Calculated properties

crystal	method	remark	result
single In adatom on the uncovered anatase TiO2(101) surface	r²SCAN+rVV10	-	distance to the closest O atom at the transition state for the easiest surface hop 2.19 angstrom; vertical distance above the clean surface's outermost atom at the saddle of the minimum-barrier hop 1.68 angstrom; Bader charge at the transition state for the most favourable hop 0.80 e; abs(ms) of the adatom from Hirshfeld partitioning, saddle point of the lowest-barrier hop 0.00 μ_B
one Co adatom on adsorbate-free wurtzite ZnO(10-10)	r²SCAN+rVV10	functionals disagree on its spin	d_min(adatom–O) at the lowest-energy adsorption site 1.88 angstrom; vertical distance above the outermost atom of the clean surface, at the minimum-energy site 1.47 angstrom; QTAIM (Bader) charge at the minimum-energy site 0.37 e; magnitude of the Hirshfeld atomic spin population N↑ − N↓ of the adatom at the minimum-energy site 2.73 μ_B
a single Ag adatom on bare RuO2(110)	rev-vdW-DF2	-	d_min(adatom–O) at the lowest-energy adsorption site 2.18 angstrom; vertical distance above the outermost atom of the clean surface, at the minimum-energy site 1.26 angstrom; QTAIM (Bader) charge at the minimum-energy site 0.41 e; magnitude of the Hirshfeld atomic spin population N↑ − N↓ of the adatom at the minimum-energy site 0.00 μ_B